Calculations on Mg2GeZnS4 (P4mm, No. 99) (under +1.5% shear between [100] and [001]) with PET-OMAD-S (machine-learned potential) yield an energy relative to the unstrained cell of 0.505 meV/atom and a shear stress of 0.616 GPa.

Calculations on ordered Na<sub>0.75</sub>Li<sub>0.25</sub>S (P-3m1, #164) (-2.4% biaxial strain in the (0001) plane) with DFT (LDA) yield a strain normal to the (0001) plane of 0.873 %.

Calculations on HfOs2 (P63/mmc) (-0.75% uniaxial strain along [11-20]) with DFT-PBE yield a volume of 16.7 Å³/atom.

With DFT-r2SCAN, we obtain for InNbO<sub>4</sub> (P-4m2, #115) (at 6 GPa) a hole mass (harmonic mean over directions) of 1.481 m_e.

With DFT-PBE, we obtain for CoZrO<sub>3</sub> (R3c, #161) a hole mass (harmonic mean over directions) of 4.516 m_e and a largest spin moment on one atom of 2.404 μB.

Calculations on BaSrHf2O6 (Amm2, No. 38) with DFT-PBEsol yield an electron effective mass of 0.56 m_e.

Calculations on Zr<sub>3</sub>Sn<sub>3</sub>N<sub>8</sub> (R3m, #160) (on the lattice of Zr3Ge3N8) with DFT-PBE yield a mean distance to the nearest neighbour of 2.128 Å and a mean distance from the Sn site to its 4 nearest neighbours of 2.204 Å.

With DFT-r2SCAN, we obtain for NbMn<sub>7</sub>O<sub>12</sub> (Cm, #8) a magnetic moment of 1.50 μB/atom.